First-principles data

crystal; space group; theory; v_t (polycrystal) [km/s]; Debye temperature (elastic) [K]
N1 P1 Y10; P2/m; PET-MAD-S 1.6 (machine-learned potential); 2.274; 244.2
Fe4 Ga3; I4/mmm; PBEsol; 2.696; 389.1
Cd1 Hg2 S1 Te3 Zn1; Amm2; PET-OMat-S (machine-learned potential); 1.523; 159.8
Ag1 C1 Mn1 Sc2; P4/mmm; PBEsol; 3.528; 468.0
Y2Co2Te; P-6m2; PBEsol; 2.561; 308.5
Ge1 Si3; P2/m; r2SCAN; 4.591; 550.0
Ca1 O4 Sr1; P2/c; BLYP+D3(BJ); 3.211; 441.4
Mg1 S2 Se1 Te1 Zn3; Amm2; PET-MAD-S 1.6 (machine-learned potential); 2.450; 285.4
Ag2AlGaS3Te; P1; MACE-MPA-0 (machine-learned potential); 1.873; 216.7
Co3 Ir1 Nb4; I4/mmm; MACE-MPA-0 (machine-learned potential); 2.419; 330.8
Ag1 S2 Y1; P2/m; PBEsol; 2.176; 258.2
Li1 Na3 O4 Sr2; Cm; r2SCAN; 3.368; 455.7
Ba2 S3 Se5 Sr2 Ti2; P1; PBEsol; 1.778; 195.0
Cd1 Hg1 Mg1 Se3; Cm; PBEsol; 1.600; 177.5
Sr3SSe2; Immm; PBEsol; 2.657; 286.4
Mg2Cd3ZnS6; C222; PBEsol; 2.251; 265.3
La1 Sb1 Se1 Y1; P2/m; PET-OMat-S (machine-learned potential); 2.277; 244.7
Cd1 In1 N4 P1 Zn1; Pc; PET-OMat-S (machine-learned potential); 3.266; 463.8
Ca1 Mg5 Se6; Cm; PBEsol; 1.903; 212.1
ScHf2N; Cmmm; HSE06; 2.400; 305.5
CdZn5STe2Se3; Cm; PET-OMAD-S (machine-learned potential); 2.092; 239.9
Pb4GeCSn2; R3m; rev-vdW-DF2; 1.151; 119.5
Cd1 Mg1 S2 Te2 Zn2; Cm; PBEsol; 2.049; 232.2
Ga4 S7 Sr1; C2/c; PBEsol; 2.314; 266.4